Q: What does r²SCAN+rVV10 give for orthorhombic As2 Cl3 Hg3 Tl1 (space group Pbcm, No. 57)?
A: The me* along c is 0.29 m₀, the electron effective mass along the a axis is 0.30 m₀ and the electron effective mass along b is 0.54 m₀.

Q: What does r2SCAN meta-GGA give for tetragonal Cu2 Te2 Tl1 (space group I4/mmm, No. 139)?
A: The bulk modulus B is 36 GPa.

Q: What does r2SCAN meta-GGA give for hexagonal Sn1 Ta2 V3 (space group P6_3/mmc, No. 194)?
A: The nearest-neighbour V–V distance is 2.36 Å, the closest V–Sn contact distance is 2.67 Å and the closest Ta–Sn contact distance is 2.97 Å.

Task: estimate the r2SCAN meta-GGA result for monoclinic Ge1 Na2 Rh2 S6 (space group C2/m, No. 12).
Answer: mean atomic volume 19.4 Å3/atom